DFT results

PW91 gives a 2D slab of BiSb₃Te₆ an ionization energy of 5.2 eV.